| crystal | space group | system | theory | remark | result |
|---|---|---|---|---|---|
| SiBr2Cl2* dissociation to SiBr2Cl* and Cl* on C54-phase TiSi2(131) with mixed Si/Ti termination (indexed with a < b < c) | - | - | RPBE//rev-vdW-DF2 | not checked against measurements | reaction energy (each species adsorbed separately) -2.46 eV |
| antipolar orthorhombic (Pbca) Hf0.5Zr0.5O2 with Ti on 6.25% of the cation sites | - | clamped to the polar phase's (001) plane at 0% biaxial strain, in its own lowest orientation, one quasi-random Hf15Zr15Ti2O64 cell | DFT (LDA) | not checked against measurements | shortest edge of the pseudocubic cell 4.952 Å; middle edge of the pseudocubic cell 4.976 Å; longest edge of the pseudocubic cell 5.185 Å |
| amorphous Ga-Zn-O with Ga:Zn = 1:2 | - | O atom (bonded to 2 Ga and 1 Zn at 1.82 to 1.92 Å), pristine structure from quench run 2 | DFT-r2SCAN | such values missed their lab check; a learned potential made the glass | quadrupole coupling C_Q of ¹⁷O 5.37 MHz; field-gradient asymmetry η 0.03 |
| Ta2Si | I4/mcm | Si_Ta | DFT-r2SCAN | - | relaxation volume (192-site supercell) -3.6 Å³; distance from the defect atom to the nearest Ta atom 2.62 Å; displacement of the Si defect atom from the center of its site 0.19 Å; Bader charge of the Si defect atom -0.28 e |
| 4H-SiC | - | (As_Si + V_C) complex, 4H phase, charge state -1, on the C site coordinated by 4 Si at 1.89 Å and the Si site coordinated by 4 C at 1.89 to 1.90 Å | DFT-r2SCAN | such values missed their lab check; the frozen core may make Si's shifts 10 to 20% too large | initial-state Si 2p binding-energy shift from the perfect crystal (one atom 2.0 Å from the defect's centre) -0.26 eV; initial-state Si 2p binding-energy shift from the perfect crystal (mean over 2 atoms 2.3 Å from the defect's centre) -0.84 eV; initial-state Si 2p binding-energy shift from the perfect crystal (one atom 3.0 Å from the defect's centre) -0.47 eV; initial-state Si 2p binding-energy shift from the perfect crystal (one atom 3.2 Å from the defect's centre, the lower in value of 2 sorts there) -0.43 eV; initial-state Si 2p binding-energy shift from the perfect crystal (mean over 2 atoms 3.2 Å from the defect's centre, the higher in value of 2 sorts there) -0.28 eV; initial-state Si 2p binding-energy shift from the perfect crystal (one atom 3.9 Å from the defect's centre) -0.48 eV |
| isolated neutral Mo–Au diatomic system | - | lowest potential curve found, separated-atom asymptote set to zero | scalar-relativistic r2SCAN | not checked against measurements | interaction energy (0.8 Å apart) 704.0 eV; interaction energy (0.9 Å apart) 422.0 eV; interaction energy (1 Å apart) 258.5 eV; interaction energy (1.1 Å apart) 161.3 eV; interaction energy (1.2 Å apart) 102.2 eV; interaction energy (1.3 Å apart) 65.41 eV |
| isolated neutral C–Hf diatomic system | - | head-on approach along the lowest potential curve found, at the stated c.m. energy | scalar-relativistic CCSD(T) | not checked against measurements | distance of closest approach (at 300 eV) 0.635 Å; distance of closest approach (at 1000 eV) 0.4351 Å; distance of closest approach (at 3000 eV) 0.2884 Å |
| AlN | P63mc | recoiling N atom, wurtzite structure, bonded to 4 Al, 192-atom cell at 0 K, kicked along [-1 0.57 0.43 0.55], 33° from pointing at a bonded neighbour, on a line that passes 1.0 Å from the Al atom 1.6 Å ahead | r2SCAN molecular dynamics | not checked against measurements; from the kinematics of one head-on collision with a free atom | minimum Xe ion energy to give the threshold recoil (for any lasting damage) 56.5 eV; minimum electron energy to give the threshold recoil (for any lasting damage) 113 keV |
| gaseous SeOF2 | - | name: difluorooxoselenium | r2SCAN-D4//ωB97X-D3(BJ) | not checked against measurements | vertical ionization energy 12.10 eV; adiabatic ionization energy 11.76 eV; vertical electron affinity 0.06 eV; anion vertical detachment energy 3.54 eV |
| H_i in low-density a-InGaZnO4 (ρ = 4.75 g/cm³) | - | 168-atom supercell, sample 8 | HSE06 (relaxed in HSE06) + transition-state theory with r2SCAN prefactors | a learned potential made the glass; the activation energy is too high, to judge by measurements | activation energy of the defect's diffusivity (charge +1, 100 to 400 °C) 1.80 eV; log10 of the diffusivity's Arrhenius prefactor in cm²/s (charge +1, 100 to 400 °C) -2.1 |
| amorphous In-Zn-O with In:Zn = 5:1 | - | In atom (bonded to 3 O and 1 H; to 5 O without the defect; 1.79 Å from the defect) at an O vacancy holding one H (charge +1; as H on metal; the missing O was bonded to 1 In and 2 Zn; nearest metals In at 1.8 Å, Zn at 2.1 Å, Zn at 2.7 Å, In at 3.6 Å and In at 3.6 Å) | DFT-r2SCAN | such values missed their lab check, which had only other elements; a learned potential made the glass | quadrupole coupling C_Q of ¹¹⁵In 222 MHz; field-gradient asymmetry η 0.37 |
| an isolated pair of neutral O and As atoms | - | lowest electronic state found | scalar-relativistic r2SCAN | - | energy of the next electron configuration found above the lowest (0.45 Å apart) 0.47 eV; energy of the next electron configuration found above the lowest (0.6 Å apart) 0.17 eV; energy of the next electron configuration found above the lowest (0.8 Å apart) 0.81 eV |
| the reaction Ru(dmpd)2(g) + 14 O2(g) → Ru(s) + 14 CO2(g) + 11 H2(g) | - | dmpd: 2,4-dimethylpentadienyl | optB88-vdW//rev-vdW-DF2 | this method missed its lab check, putting depositions too far uphill | electronic reaction energy -54.52 eV; reaction free energy with each gas at 1 bar (200 °C) -61.68 eV; reaction free energy with each gas at 1 bar (300 °C) -62.83 eV; reaction free energy with each gas at 1 bar (400 °C) -64.02 eV |
| bare Cu(111) | - | tricarbonyl(trimethylenemethane)ruthenium adsorbed on a full inhibitor layer of butanethiol (bound by BuSH → C4H9S* + ½ H2; 6.1 per nm²), less one molecule per cell,, 1.48 nm² cell, gas at 10 Pa | transition-state theory on rev-vdW-DF2//r2SCAN+rVV10 | not checked against measurements; with estimated vibrations | log10 of the equilibrium fractional coverage by the intact molecule, ignoring reactions (250 °C) -9.8 |
| gas-phase reaction ZnMe(SiCl3) → ZnMe + SiCl3 | - | - | CCSD(T)//PBE0-D3(BJ) | - | bond dissociation enthalpy at 298 K 308.5 kJ/mol |
| gas-phase reaction TaCl4(OMe) → TaCl4 + OMe | - | - | ωB97M(2)//PBE0-D3(BJ) | not checked against measurements | bond dissociation enthalpy at 298 K 396.1 kJ/mol |